Simulation summary

PET-MAD-S 1.6 (machine-learned potential) run on CdZnS2 (space group P3m1, no. 156) finished: V/N = 22.4 Å^3/atom
DFT-PBEsol run on Ba3HfTi2O9 (space group P4/mmm, no. 123), external pressure of 15 GPa finished: V/N = 12.2 Å^3/atom